compound	functional	remark	result
splitting of chemisorbed MoF6 into adsorbed MoF5 and a fluorine adatom on Si-terminated Mo3Si(110)	rev-vdW-DF2	the barrier may be too low, as DFT didn't follow the whole path	transition-state Mo–F bond length for the bond being broken 2.58 Å; imaginary frequency of the transition state (magnitude, rigid slab) 42 cm⁻¹; transition-state net Bader charge of the adsorbate -1.75 e; zero-point vibrational energy correction to the forward reaction barrier 0.03 eV
MoF(a) → Mo(a) + F(a) step on a hexagonal MoSi2(10-11) slab terminated by Si	rev-vdW-DF2	the saddle has no imaginary mode on a rigid slab; an earlier saddle may be higher	transition-state Mo–F bond length for the bond being broken 3.62 Å; transition-state net Bader charge of the adsorbate -0.82 e; zero-point vibrational energy correction to the forward reaction barrier -0.01 eV
transfer of one fluorine atom from adsorbed Mo(NH)F2 to the Mo/N-terminated β-Mo2N(001) surface to leave adsorbed Mo(NH)F	rev-vdW-DF2	-	transition-state Mo–F bond length for the bond being broken 3.38 Å; imaginary frequency of the transition state (magnitude, rigid slab) 64 cm⁻¹; transition-state net Bader charge of the adsorbate -1.34 e; zero-point vibrational energy correction to the forward reaction barrier -0.04 eV
*MoOF → *MoO + *F over Mo(321)	rev-vdW-DF2	-	transition-state Mo–F bond length for the bond being broken 2.79 Å; imaginary frequency of the transition state (magnitude, rigid slab) 146 cm⁻¹; transition-state net Bader charge of the adsorbate -1.42 e; zero-point vibrational energy correction to the forward reaction barrier -0.03 eV